We ran r2SCAN on Ga₂InP₃ (space group P3m1, #156) and found that its G_Hill is 47.85 GPa, its E_VRH is 119.9 GPa, its elastic constant C11 is 149.1 GPa, its elastic constant C12 is 46.31 GPa and its elastic constant C13 is 41.23 GPa.
When ScInN₂ (space group P3m1, #156) (on the lattice of InGaN2) is calculated with LDA, the hole effective mass mh* harmonically averaged over directions is 0.484 mₑ.
We ran GFN1-xTB (tight binding) on ReMo₃S₈ (space group P6̄m2, #187) (+2% uniaxial strain along [11-20]) and found that its average volume per atom is 18 Å³ per atom.
When GaIn₂P₃ (space group P3m1, #156) (-0.75% uniaxial strain along [0001]) is calculated with PBEsol, the hole effective mass mh* harmonically averaged over directions is 0.148 mₑ, the strain energy is 0.506 meV atom⁻¹ and the uniaxial tensile stress (negative in compression) is -0.915 GPa.
We ran SevenNet-0 (machine-learned potential) on Au₂Sc₃CsTe₆ (space group C2/m, #12) (-0.75% uniaxial strain along [010]) and found that its strain energy is 0.195 meV atom⁻¹ and its uniaxial tensile stress (negative in compression) is -0.255 GPa.
When InSc2AlN4 (space group P-4m2) (+0.75% biaxial strain in the (001) plane) is calculated with AM05, the average electron effective mass is 0.30 mₑ.
In experiments on GaN (P63mc), the bulk modulus is 200 GPa (recommended rounded value). When wurtzite GaN (space group P63mc) is calculated with PBE, the bulk modulus B0 is 172 GPa.
We ran PBE on LaSi₂NbO₈ (space group I4̄m2, #119) and found that its average volume per atom is 12 Å³ per atom.
We ran PBE on BaGaGeH (space group P3m1) and found that its formation energy from the elements is -0.5 eV atom⁻¹.
We ran PBE on ZnGeS₂ (space group R3̄m, #166) and found that its formation energy from the elements is -0.3 eV atom⁻¹.
We ran PBEsol on SrH₂ (space group Pnma, #62) (on the lattice of BaH2) and found that its average electron effective mass is 0.62 mₑ.
We ran PBE on V₂Fe₂CrSi₃ (space group Ibam, #72) and found that its length of lattice vector a is 9.092 Å, its unit-cell parameter b is 9.185 Å and its unit cell dimension c is 4.637 Å.